formula; case; functional; remark; result
tetragonal MoSi2(112) slab with Si termination and a NO adsorbate layer; slab cell with a surface area of 1.24 nm²; r2SCAN+rVV10//rev-vdW-DF2; "not checked against measurements; the surface itself rearranges"; "average adsorption energy per adsorbate at a coverage of 3.2 nm⁻² (negative if bound) -2.69 eV; average adsorption energy per adsorbate at a coverage of 4.8 nm⁻² (negative if bound) -2.71 eV; average adsorption energy per adsorbate at a coverage of 9.7 nm⁻² (negative if bound) -2.60 eV"
adsorbed PF3 on the (0001) surface of cobalt; slab cell with a surface area of 0.85 nm²; rev-vdW-DF2; "not checked against measurements; at best metastable in rev-vdW-DF2; a forced packing, past saturation"; average adsorption energy per adsorbate at a coverage of 7.1 nm⁻² (negative if bound) -0.43 eV
adsorbed AlF on the (111) surface of molybdenum; slab cell with a surface area of 1.2 nm²; rev-vdW-DF2; "not checked against measurements; at best metastable in rev-vdW-DF2"; average adsorption energy per adsorbate at a coverage of 12.5 nm⁻² (negative if bound) -2.90 eV
adsorbed layer of 1,3-C6H8 on Ru(10-15); 1.69 nm² cell, chd: 1,3-cyclohexadiene; r2SCAN+rVV10//rev-vdW-DF2; "not checked against measurements; a forced packing, past saturation"; average adsorption energy per adsorbate at a coverage of 3.5 nm⁻² (negative if bound) -2.04 eV
adlayer of tmeda on Ni/Si-terminated NiSi(111); 1.54 nm² cell, tmeda: tetramethylethylenediamine; RPBE//rev-vdW-DF2; not checked against measurements; "average adsorption energy per adsorbate at a coverage of 0.6 nm⁻² (negative if bound) 0.02 eV; average adsorption energy per adsorbate at a coverage of 1.3 nm⁻² (negative if bound) 0.30 eV; average adsorption energy per adsorbate at a coverage of 1.9 nm⁻² (negative if bound) 0.19 eV; average adsorption energy per adsorbate at a coverage of 2.6 nm⁻² (negative if bound) 0.18 eV"
CH3 overlayer on θ-CuAl2(001) with Al termination; slab cell with a surface area of 1.46 nm²; optB88-vdW//rev-vdW-DF2; not checked against measurements; "average adsorption energy per adsorbate at a coverage of 0.7 nm⁻² (negative if bound) -2.30 eV; average adsorption energy per adsorbate at a coverage of 2.7 nm⁻² (negative if bound) -2.32 eV; average adsorption energy per adsorbate at a coverage of 5.5 nm⁻² (negative if bound) -2.31 eV; average adsorption energy per adsorbate at a coverage of 8.2 nm⁻² (negative if bound) -2.20 eV; average adsorption energy per adsorbate at a coverage of 9.6 nm⁻² (negative if bound) -2.03 eV"
adsorbed CH3 on the (111) surface of rhodium; slab cell with a surface area of 1.01 nm²; rev-vdW-DF2; -; average adsorption energy per adsorbate at a coverage of 9.9 nm⁻² (negative if bound) -1.80 eV
an adlayer of AlCl on Al/Rh-terminated RhAl(110); 1.01 nm² cell; r2SCAN+rVV10//rev-vdW-DF2; not checked against measurements; "average adsorption energy per adsorbate at a coverage of 7.9 nm⁻² (negative if bound) -3.40 eV; average adsorption energy per adsorbate at a coverage of 8.9 nm⁻² (negative if bound) -3.25 eV"